DFT results

monoclinic NiPd15B8 (Cm) | r2SCAN | magnetization M 0.00 Bohr magnetons per atom